Compound  Space group  System  Theory  Result
cubic SnTiF$_6$  P$\bar{4}$3m, no. 215  -  DFT-r2SCAN  volumetric mass density 2.90 g/cm3; cohesive energy 4.84 eV per atom
monoclinic Hf$_3$BN  P2$_1$/m, no. 11  -  DFT-r2SCAN  atomic volume 14.4 Å³/atom
rhombohedral SnPbSrNa$_2$TeSe$_3$  R3m, no. 160  -  r2SCAN+rVV10  ΔH$_f$ -1.13 eV per atom
TaIrGe  F-43m  (110) surface  DFT-r2SCAN  E$_{vac}$ − E$_F$ 4.46 eV
hexagonal TlB$_2$C$_6$  P6/mmm, no. 191  -  DFT-r2SCAN  shear modulus μ 52 GPa; E 133 GPa
trigonal LaGeAsO$_6$  P312, no. 149  neutral V$_\text{O}$ center, O-rich regime  DFT-r2SCAN  formation energy 4.14 eV
tetragonal Ta$_{17}$Se$_3$S$_4$  P4/nmm, no. 129  -  r2SCAN+rVV10  volumetric mass density 13.45 g/cm3; formation energy ΔE$_{cp}$ relative to the most competing phases 28 meV atom⁻¹; cohesive energy 7.31 eV per atom; density of states at the Fermi level 0.54 per eV per atom
orthorhombic Nb$_{29}$NiN$_{50}$  Amm2, no. 38  -  DFT-r2SCAN  ΔH$_f$ -0.98 eV per atom